Simulation summary

Formula & Symmetry & Method & Lowest optical phonon at the zone centre (negative if imaginary) [cm⁻¹] & Mean lattice thermal conductivity at 300 K [W/(m K)] & Lattice thermal conductivity across the c axis at 300 K [W/(m K)] & Lattice thermal conductivity along the c axis at 300 K [W/(m K)] & Mean lattice thermal conductivity at 300 K with a single isotope of each element [W/(m K)] \\
\hline
AlIn4AgTe8 & P-42m & PET-OMAD-S (machine-learned potential) & 31.18 & 1.299 & 1.536 & 0.823 & 1.307 \\